Computed values

formula & case & theory & Ti kinetic energy perpendicular to the surface at 10.56 fs [eV] & Ti kinetic energy perpendicular to the surface at 22.78 fs [eV] & Ti kinetic energy perpendicular to the surface at 36.54 fs [eV] & Ti kinetic energy perpendicular to the surface at 49.93 fs [eV] & Ti kinetic energy perpendicular to the surface at 69.58 fs [eV] & Ti kinetic energy perpendicular to the surface at 92.04 fs [eV] \\
\hline
initially bare TiN(100), then modified (N replaced by O: 11.2 per nm²) & recoil ejection of Ti from the surface, kick along the outward normal to the Ti atom, which has 5 Ti-O bonds to the surface and lies 0.88 Å below the highest atom, 0.71 nm² cell at 0 K, one trajectory after a recoil of 5.955 eV & r2SCAN molecular dynamics & 5.22 & 4.28 & 3.13 & 2.30 & 1.54 & 0.98 \\